Computed values

r2SCAN on HSE06 geometries run on hexagonal La2O3, N_O–H_i center, charge -1, spin 1/2, on the O site with 6 La at a mean 2.73 Å, about C3v symmetry, nucleus: La with 6 O at 2.36 to 2.78 Å, 1 H at 2.38 Å and 1 N at 2.83 Å, 2.38 Å from the atom with the most spin, mean of 3 alike (remark: this charge is never the stable one) finished: net spin within the atom's Voronoi cell = 0.063 electrons
r2SCAN+rVV10 run on anatase polymorph of TiO2 with 1 Mg and 2 Sb incorporated substitutionally at Ti sites for every 16 formula units, lowest in energy of the arrangements tried, cell shape and volume relaxed, space group C2, parent anatase cell axes with a ≤ b (remark: this method missed its lab check) finished: ω_soft (E ∥ a) = 257 1/cm, frequency of the soft mode polarized along b = 257 1/cm, wavenumber of the soft transverse optical phonon polarised along c = 322 1/cm, soft-mode dielectric strength normalised to the sum over all polar phonons (E ∥ a) = 0.18, soft-mode dielectric strength normalised to the sum over all polar phonons (E ∥ b) = 0.18, soft-mode fraction of the ionic dielectric constant along c = 0.28
LAK on r2SCAN geometries run on amorphous InGaZnO_x (In/Ga/Zn molar ratio 10/1/1), O atom (bonded to 1 In, 1 Ga and 1 Zn; to 2 In, 1 Ga and 1 Zn without the defect; 2.29 Å from the defect) at an O vacancy with one H 3.3 Å away (charge -1; as H on metal; the missing O was bonded to 2 Ga and 1 Zn; the metals nearest to the vacant site are Ga at 1.6 Å, In at 2.0 Å, Ga at 2.2 Å, Zn at 3.3 Å and In at 3.7 Å) (remark: such values missed their lab check; a learned potential made the glass; it may ionize in a larger cell; metals trap two of the electrons, and in HSE06 such forms are almost never as stable as charge +1; includes a lasting rearrangement of the glass) finished: C_Q (e²qQ/h) of ¹⁷O = -5.65 MHz
r2SCAN run on hafnium zirconium oxide (HfZrO4) (Pc, no. 7), Ti_Hf–Y_Zr center, polar orthorhombic, layer-by-layer Hf/Zr ordering on (001), defect charge -1 (remark: such values missed their lab check) finished: initial-state O 1s core-level binding-energy shift relative to the perfect crystal (single atom 3.1 Å from the defect center, lower value of the 2 inequivalent sites at that distance) = -0.43 eV, initial-state O 1s core-level binding energy shift relative to the pristine crystal for an atom 3.1 Å from the defect center (higher value of 2 inequivalent site types at that distance) = -0.29 eV, ΔEB(O 1s) w.r.t. perfect bulk (initial-state approx., 1 atom, 3.3 Å from defect center) = -0.38 eV, ΔEB(O 1s) w.r.t. perfect bulk (initial-state approx., 1 atom, 3.5 Å from defect center) = -0.04 eV, ΔEB(O 1s) w.r.t. perfect bulk (initial-state approx., 1 atom, 3.7 Å from defect center) = -0.41 eV, ΔEB(O 1s) w.r.t. perfect bulk (initial-state approx., 1 atom, 3.8 Å from defect center) = -0.09 eV
r2SCAN run on amorphous InGaZnO_x (In/Ga/Zn molar ratio 3/2/1), O atom (bonded to 1 In and 2 Ga; 2.65 Å from the defect) at an O vacancy (charge 0; the missing O was bonded to 1 In, 1 Ga and 2 Zn; nearest metals In at 1.7 Å, Zn at 1.9 Å, Zn at 2.2 Å, Ga at 2.6 Å and In at 3.6 Å) (remark: not checked against measurements; a learned potential made the glass; includes a lasting rearrangement of the glass; with the core hole its sign may differ) finished: O 1s BE shift (initial state only) vs. mean O BE of the defect-free film = 0.41 eV, initial-state ΔBE(O 1s) vs. the same atom without the defect = 0.34 eV
r2SCAN molecular dynamics run on initially bare cubic TaN(100), then modified (added O: 2.6 per nm²), recoil ejection of O from the surface, kick along the outward normal to the O atom, which has 1 O-Ta bond to the surface and is outermost, 0.77 nm² cell at 0 K, one trajectory after a recoil of 9.244 eV finished: kinetic energy of O along the surface normal at t = 5.46 fs = 6.04 eV, kinetic energy of O along the surface normal at t = 12.84 fs = 2.97 eV, kinetic energy of O along the surface normal at t = 23.18 fs = 1.59 eV, kinetic energy of O along the surface normal at t = 34.46 fs = 1.03 eV, kinetic energy of O along the surface normal at t = 50.81 fs = 0.72 eV
PBEsol on HSE06 geometries run on 4H-CSi (P6_3mc, no. 186), F_C–Ga_Si center, 4H polytype, charge +1, spin 1/2, on the hexagonal site of Si and the quasi-cubic site of C, about C1 symmetry, nucleus: Si with 3 C at 1.85 to 1.86 Å, with the most spin (remark: this charge is never the stable one; the isotropic part lacks core polarization) finished: isotropic hyperfine constant a(²⁹Si) = -188 MHz, ²⁹Si anisotropic hyperfine parameter b (with A∥ = a + 2b) = -46.0 MHz
r2SCAN+rVV10 run on amorphous HfO2 with 6.7 OH per nm², band of the bend of OH bonded to two Hf (mixed with the Hf-O stretch of OH bonded to two Hf; the 4th highest in wavenumber of 4 such; one mode per cell) at the reacting site after the step O-H* + HfCl4 → O-HfCl3* + HCl, 1.2 nm² cell (remark: such values missed their lab check in r2SCAN+rVV10; one small patch, and a learned potential made the glass; the product may have lower forms) finished: harmonic vibrational frequency = 493 1/cm
RPBE//r2SCAN+rVV10 run on Ge(100)-(2×1) whose dimer atoms each bear one H, after 12.5 O per nm² have adsorbed, removal of one surface atom as Ge(g), 1.28 nm² slab cell (remark: not checked against measurements; a rebuilt layer, which a real surface needn't reach; an upper bound) finished: energy required for removal at the least strongly held site found, any ligands being taken from the surface = 5.28 eV
r2SCAN+rVV10 run on bare Ta(110), reaction ZnEt2 → ZnEt* + Et* (dissociative adsorption), 1.23 nm² cell finished: TS bond length of the Zn–C bond that is cleaved = 2.40 Å, lower bound on ν_imag at the transition state = 90 1/cm
r2SCAN run on amorphous InGaZnO_x (In/Ga/Zn molar ratio 3/1/2), In atom (bonded to 5 O; 2.69 Å from the defect) at interstitial H (charge -1; as a hydroxyl; nearest metals Ga at 2.4 Å, Ga at 2.5 Å, In at 2.6 Å, In at 2.7 Å and Zn at 3.2 Å) (remark: not checked against measurements; a learned potential made the glass; it may ionize in a larger cell; metals trap two of the electrons, and in HSE06 such forms are almost never as stable as charge +1; without the cell's charged background, about 0.2 eV higher per unit of positive charge; with the core hole its sign may differ) finished: In 1s BE shift (initial state only) vs. mean In BE of the defect-free film = 0.34 eV, initial-state ΔBE(In 1s) vs. the same atom without the defect = -0.07 eV
LDA on r2SCAN+rVV10 geometries run on T-phase (P42/nmc) ZrO2 (101) film with 6 layers of metal ions and vacuum on both sides, Miller indices based on a 3.6 × 3.6 × 5.2 Å unit cell, unpassivated, 2 Lu_Zr + 1 V_O per 45 Å² cell, Lu in the first subsurface cation layer (remark: the same calculation in r2SCAN+rVV10 missed its lab check; the doped film is only metastable with the dopants in the middle) finished: Lu segregation energy relative to the film center, negative when favorable = -0.414 eV per Lu
RPBE-D3//r2SCAN+rVV10 run on InMe3 adsorbed on GaAs(100)-(2×2), ending in As-S pairs, coverage 0.78 per nm², reacted: split into InC2H6 (on As and S) and CH3 (on As), 1 In-C bond opened (remark: not checked against measurements; other products may be lower) finished: reactive adsorption energy E_ads vs. gas-phase adsorbate (more negative = stronger binding) = -1.61 eV
r2SCAN+rVV10 run on (001)-oriented polar orthorhombic Hf0.5Zr0.5O2 (space group Pca2_1) between short-circuited titanium-terminated TiN(111) electrodes, 8 cation planes thick, ordered alloy, at +1% biaxial strain, rock-salt TiN strained to fit the film, abrupt single-domain model, polarization counted from cubic fluorite, at the interface that the polarization points away from (remark: not checked against measurements) finished: distance between the film's outermost cation plane and the first electrode plane = 2.76 Å, electrode rumpling (first atomic layer) = 0.17 Å, net charge of the nearer electrode half by Bader partitioning, normalised to interface area = 6.11 e/nm², avg. Bader charge, outermost film O = -1.41 e, greatest out-of-plane protrusion of the film's O atoms past its interfacial cation layer = 1.65 Å
harmonic transition-state theory on RPBE//rev-vdW-DF2 run on SiIN(C(CH3)(NCH3))(CH3)* → SiN(C(CH3)(NCH3))(CH3)* + I* over ScSi(010), Sc/Si termination, axes c < a < b finished: decadic logarithm of the forward rate coefficient in s⁻¹ at 200 °C = 12.5, decadic logarithm of the forward rate coefficient in s⁻¹ at 300 °C = 12.5, decadic logarithm of the forward rate coefficient in s⁻¹ at 400 °C = 12.4, log10(k_rev/s⁻¹) at 300 °C, per site at unit coverages = -2.1
r2SCAN + harmonic transition-state theory run on intact Si–O bond close to the interface of SiO2 on Si0.5Ge0.5(001) strained to the Si lattice, 0.8 Å into the amorphous SiO2 from interface 1, total charge 0, reaction: Si-O + H2 → Si-H + H-O (remark: one path at one site in one model; only H's modes are counted; no tunnelling; not checked against measurements) finished: KIE (kH/kD) of the forward reaction at 125 °C = 1.1, KIE (kH/kD) of the forward reaction at 400 °C = 1.5, kH/kD for the reverse reaction at 125 °C = 3.1, kH/kD for the reverse reaction at 400 °C = 2.2
ωB97M-V//ωB97X-D3(BJ) run on gaseous W(CO)4(NCMe), name: (acetonitrile)tetracarbonyltungsten (remark: not checked against measurements; the ion may have a lower form) finished: adiabatic electron affinity = 1.36 eV
LAK on r2SCAN geometries run on amorphous Ga-Zn mixed oxide with a molar Ga-to-Zn ratio of 5:1, O atom (bonded to 2 Ga and 1 Zn; 3.27 Å from the defect) at an O vacancy holding two H (charge +2; as one H on metal and a hydroxyl; the missing O was bonded to 3 Ga; nearest metals Ga at 1.8 Å, Ga at 1.8 Å, Ga at 2.5 Å, Ga at 3.3 Å and Ga at 3.4 Å) (remark: such values missed their lab check; a learned potential made the glass; the sign means little, as η is near 1) finished: C_Q (e²qQ/h) of ¹⁷O = 3.42 MHz
r2SCAN+rVV10 run on otherwise adsorbate-free GaP(110), reaction PH2* + H* → PH* + H2(g) (elimination from an adsorbed fragment; the group's H leaves with the other site's H, and its P atom bonds to that site) at two bonded surface atoms (Ga-PH2 and P-H), A_cell = 1.25 nm² (remark: its k-points omit Γ, so the gap may be too wide; the surface rearranged as it relaxed) finished: slab HOMO energy vs. vacuum before reaction = -5.78 eV, E_LUMO of the slab vs. vacuum (before the step) = -3.88 eV
r2SCAN+rVV10 run on initially bare ZrN(100), after adsorbing 4.8 H per nm², 0.84 nm² cell (remark: a rebuilt layer, which a real surface needn't reach; from a provisional projection) finished: ⟨ICOHP⟩ of intact Zr–N back bonds, before modification, surface Zr sites taking up 1 added H = -3.69 eV, final-state average ICOHP of the unbroken back bonds to N of surface Zr atoms having 1 added H neighbors = -3.57 eV
r2SCAN on r2SCAN+rVV10 geometries run on Ru(0001) with one hcp-bound O atom per four top-layer Ru atoms (2×2 periodicity), intact adsorbed Mo(C6H6)2, areal coverage of 0.99 per square nanometer (remark: partly dissociated, with a bond stretched by over 18%; at best metastable, as a reacted form is lower; a bond of the surface opens) finished: work function after adsorption = 3.68 eV
RPBE//rev-vdW-DF2 run on Cl adatom on the Si-terminated (011) facet of PtSi, with lattice parameters b < a < c and 4.4 PF3 per nm² preadsorbed, slab cell with a surface area of 1.58 nm² (remark: the same calculation in rev-vdW-DF2 missed its lab check on clean surfaces; the layer has a lower arrangement that the search missed; the search may have missed a lower arrangement of the layer) finished: adsorption energy (negative values indicate binding) = -3.20 eV
r2SCAN+rVV10 run on H/NbN(100) with 5.2 H atoms nm⁻² adsorbed on the originally clean surface, 0.78 nm² slab cell (remark: a rebuilt layer, which a real surface needn't reach; from a provisional projection) finished: mean ICOHP per H–N bond, added H with 1 N neighbours = -9.01 eV, mean hydrogen–nitrogen bond order (ICOBI) for added hydrogen bound to 1 N = 0.86
PW6B95-D3(BJ)//ωB97X-D3(BJ) run on gas-phase abstraction Ru(CH2CHCH2)2(cod) + OH → Ru(cyclo[CH2CH2CHCHCH2CHCHCH])(CH2CHCH2)2 + H2O, cod: 1,5-cyclooctadiene (remark: the same calculation in ωB97M-V missed its lab check on activation energies) finished: activation enthalpy ΔH‡ at 298 K for the doublet pathway from isolated reactants = -17.9 kJ/mol
PBEsol on r2SCAN geometries run on ZrSi2 (Cmcm), Pd migration by the interstitial mechanism, axes c < a < b (remark: not checked against measurements) finished: activation energy for migration within the (010) plane = 2.42 eV, upper bound on the migration barrier for three-dimensional diffusion = 5.19 eV, formation energy of the highest transition state for Pd migration, referenced to bulk Pd = 2.27 eV
harmonic transition-state theory on r2SCAN+rVV10//rev-vdW-DF2 run on the reaction H2* → 2 H* on Si-terminated tetragonal WSi2(112) precovered with 8.0 Cl per nm², 1.24 nm² cell (remark: the same calculation in rev-vdW-DF2 missed its lab check on clean surfaces' barriers; the surface itself rearranges; the layer rearranges into a lower form than its reference; the layer has a lower arrangement that the search missed; may include a further rebuilding of the surface; the products may have a lower form, or attract; the saddle is mainly another motion than the bond's breaking) finished: log10(k_rev/s⁻¹) at 300 °C, per site at unit coverages = 9.2
r2SCAN run on Pd_Ru in a-Ru70Ta30, average over sites (remark: not checked against measurements; a learned potential made the glass; sites were chosen for an easy hop of the host's atom) finished: binding energy with an adjacent ruthenium vacancy, positive when binding is favorable = 0.20 eV, jump barrier into an adjacent ruthenium vacancy = 0.29 eV
HISS + transition-state theory with r2SCAN prefactors run on an O vacancy in amorphous InGaZnO4 of low density (5.24 g/cm³), 168-atom sample no. 3 (remark: a learned potential made the glass; not checked against measurements; corrected for the glass's own relaxation) finished: log₁₀ Dq (cm² s⁻¹), q = +2, at 100 °C = -24.0, log₁₀ Dq (cm² s⁻¹), q = +2, at 200 °C = -18.9, log₁₀ Dq (cm² s⁻¹), q = +2, at 300 °C = -15.6, log₁₀ Dq (cm² s⁻¹), q = +2, at 400 °C = -13.4
PBEsol on r2SCAN geometries run on reconstructed clean β-Si3N4(0001), one impact of a neutral 25 eV N atom, at normal incidence, lateral offsets 1.78 Å from N (0.8 Å down from the top) and 0.46 Å from Si (1.9 Å down from the top), surface at 0 K, at F_max on the projectile (remark: not checked against measurements; one trajectory, not a mean) finished: potential energy V (zero for the slab at rest with the projectile far away) = 14.96 eV
r2SCAN run on hexagonal titanium silicide (TiSi2) (P6_222, no. 180), C40 structure, uniaxial tension along [10-10], all other stress components relaxed finished: ρv² of the slowest elastic wave at 12.5% elongation = 23.8 GPa
r2SCAN run on amorphous In-Ga mixed oxide with a molar In-to-Ga ratio of 3:1, O atom (bonded to 4 In; to 3 In without the defect; 3.65 Å from the defect) at an O vacancy (charge +2; the missing O was bonded to 3 In and 1 Ga; nearest metals In at 2.0 Å, In at 2.0 Å, Ga at 2.2 Å, In at 2.6 Å and Ga at 3.7 Å) (remark: not checked against measurements; a learned potential made the glass; without the cell's charged background, about 0.2 eV higher per unit of positive charge; with the core hole its sign may differ) finished: O 1s BE shift (initial state only) vs. mean O BE of the defect-free film = 0.08 eV, initial-state ΔBE(O 1s) vs. the same atom without the defect = 0.36 eV
r2SCAN on r2SCAN+rVV10 geometries run on a-Al2SiO5, one Kr atom, at one cell's bottleneck, in a ring of 4 Al, 2 Si and 6 O atoms, centred 1.37 Å from the nearest atom of the undisturbed glass, closest contact Kr to Al 2.60 Å (remark: not checked against measurements; a learned potential made the glass; bonds of the glass change) finished: overall permeation barrier along the optimal minimum-energy path (MEP) through the glass, referenced to the isolated gas species = 4.99 eV, Ea for diffusion (highest transition state on the easiest route through the glass vs. the most stable site) = 4.28 eV